DFT results

ZnTaO₃F (space group P1̄), F-on-O antisite (F_O), Wyck. 2i, x/a = 0.21, y/b = 0.38, z/c = 0.9 by r2SCAN with HSE06 band edges (remark: further charges may be stable) -> transition level above valence band (+1/-1) 4.88 eV, transition level below conduction band (+1/-1) 1.10 eV
Ta₂V₃Si (space group P6₃/mmc), (0001) slab, outermost layer 3 V, subsurface Ta and, on the other side, outermost layer Ta, subsurface Si by r²SCAN -> mean surface energy 2.91 J/m², mean tensile surface stress averaged over directions 2.8 N/m
ScRhF₆ (space group R3̄), Rh self-interstitial (Rhᵢ) by r2SCAN with HSE06 band edges -> unpaired electrons (charge +3) 0.00, unpaired electrons (charge +2) 1, unpaired electrons (charge +1) 2, unpaired electrons (charge 0) 1, unpaired electrons (charge -1) 0.00
IrSb₂.₂₅As₀.₇₅ (space group Im3̄), random substitutional alloy by r²SCAN -> formation energy -0.38 eV per atom
C₆H₆Cl₂FeN₂S₂ (space group C2/c), (201) slab, outermost layer H, subsurface H, C, C (out of CCl), Cl (out of CCl), H, S, N and FeC₂, from the bulk band edges by r2SCAN+rVV10 -> ionization energy 3.70 eV
α-CuInSe₂, Cu self-interstitial (Cuᵢ), growth conditions most conducive to defect formation by r2SCAN with HSE06 band edges -> formation energy with Fermi level in mid gap 0.98 eV
A15 V₃Au, (110) slab, outermost layer a half layer of Au, subsurface V by r²SCAN -> outer atoms move out from slab middle (Au) -0.03 Å
CaCN₂ (space group R3̄m), vacancy on the N sublattice (V_N), growth conditions most conducive to defect formation by r2SCAN with HSE06 band edges -> formation energy with Fermi level in mid gap 0.71 eV
InSbS₄ (space group P2/m), (011) slab, outermost layer a half layer of Sb, subsurface 2 S, from the bulk band edges by r2SCAN+rVV10 -> ionization energy 5.84 eV
SnSO4 (space group Pnma), (001) surface, ending in O over O and S, from the bulk band edges by r2SCAN+rVV10 -> electron affinity 3.25 eV
TiO2, Cu migration by the interstitial mechanism, anatase, charge +1 by RPA+ on HSE06's orbitals (remark: this method missed its lab check) -> migration barrier (in all three dimensions) 0.61 eV
CaAg2ZrF8 (space group I-4), (112) surface, ending in F over F and F, from the bulk band edges by HSE06 -> ionization energy 7.55 eV
Cu2MgSiS4 (space group Pmn21), Mg on Cu's site by r2SCAN with HSE06 band edges (remark: further charges may be stable) -> unpaired electrons (charge +1) 0.00, unpaired electrons (charge 0) 1
orthorhombic GdScO₃, (121) slab, outermost layer O, subsurface 2 O, O and O, from the bulk band edges by r²SCAN -> electron affinity 2.08 eV
Bi₀.₅Y₁.₅Ir₂O₇ (space group Fd3̄m), random substitutional alloy by r²SCAN -> volume 12.1 Å³ per atom
Dy₃AgGeS₇ (space group P6₃), Mg on the Dy site (Mg_Dy) by r2SCAN with HSE06 band edges (remark: further charges may be stable; 4f levels left out) -> transition level above valence band (0/-1) 0.50 eV, transition level below conduction band (0/-1) 2.43 eV
In(SeO₃)(OH) (space group P1̄), F on the O site (F_O), Wyck. 2i, x/a = 0.35, y/b = 0.88, z/c = 0.31 by r2SCAN with HSE06 band edges (remark: further charges may be stable) -> unpaired electrons (charge +1) 0.00, unpaired electrons (charge 0) 1, unpaired electrons (charge -1) 0.00
Ba(OH)2·H2O (space group Pmc21), (110) surface, ending in H (out of OH) over O (out of OH), OH and BaH, from the bulk band edges by r2SCAN+rVV10 -> ionization energy 5.76 eV
Sc₃Rh₄Zn (space group R3̄m), (101̄1) slab, outermost layer a half layer of Zn, subsurface Rh by r²SCAN -> surface energy 2.01 J/m²
B2 FeCo (space group Pm-3m), (110) surface, ending in FeCo over FeCo by r²SCAN -> outer atoms move out from slab middle (Fe) 0.00 Å, outer atoms move out from slab middle (Co) -0.10 Å
Mg₆TiO₈ (space group Fm3̄m), vacancy on the O sublattice (V_O), at (0.23, 0, 0) on a 24e lattice site by DD-RSH-CAM (remark: further charges may be stable) -> transition level above valence band (+2/+1) 4.23 eV, transition level below conduction band (+2/+1) 3.53 eV, transition level above valence band (+1/0) 5.21 eV, transition level below conduction band (+1/0) 2.55 eV
ZnO, N on the O site adjacent to Ag on the Zn site (N_O–Ag_Zn) by HSE06 -> binding energy (positive if they attract) (Ag_Zn(0) + N_O(+2) → Ag_Zn–N_O(+2)) 2.09 eV, binding energy (positive if they attract) (Ag_Zn(0) + N_O(0) → Ag_Zn–N_O(0)) 0.87 eV, binding energy (positive if they attract) (Ag_Zn(-1) + N_O(0) → Ag_Zn–N_O(-1)) 0.74 eV
SmAuSn (space group P63mc), (10-10) surface, ending in half a plane of Sm over AuSn by r²SCAN -> tensile surface stress averaged over directions -0.1 N/m
K₂PdP₂ (space group Cmcm), (110) slab, outermost layer K, subsurface P, from the bulk band edges by HSE06 -> electron affinity 0.45 eV
ZrO2 (space group Pca21), Si on Zr's site by DD-RSH-CAM (remark: further charges may be stable) -> transition level above valence band (+4/+2) 1.57 eV, transition level below conduction band (+4/+2) 4.87 eV, transition level above valence band (+2/0) 1.90 eV, transition level below conduction band (+2/0) 4.55 eV, transition level above valence band (0/-1) 5.44 eV, transition level below conduction band (0/-1) 1.01 eV
YTi₄N₆ (space group Cmcm), (001) slab, outermost layer N, subsurface Ti by r²SCAN -> work function 4.31 eV
MoNiP₈ (space group P3̄1c), (0001) slab, outermost layer a half layer of Ni, subsurface P by r²SCAN -> tensile surface stress averaged over directions 2.2 N/m
rutile GeO₂, Ar hopping between interstitial positions, q = 0 by HSE06 -> migration barrier (along [0 0 1]) 0.17 eV
SrHfO₃ (space group Cmcm), (010) slab, outermost layer O, subsurface Hf₂O₂ and, on the other side, outermost layer Sr₂O₂, subsurface O by r²SCAN -> mean surface energy 1.33 J/m², filled surface states above valence top 0.84 eV, mean tensile surface stress averaged over directions 1.6 N/m
V₃GeC (space group Cmcm), (010) slab, outermost layer Ge, subsurface 2 V by r²SCAN -> work function 4.58 eV
TaMoN (space group P4/nmm), neutral Ta vacancy, Ta-rich by r²SCAN -> unrelaxed formation energy 3.16 eV, change of net moment 0.0 μB
BiSbS3 (space group Pnma), (201) surface, ending in S over Bi, from the bulk band edges by r2SCAN+rVV10 -> electron affinity 4.34 eV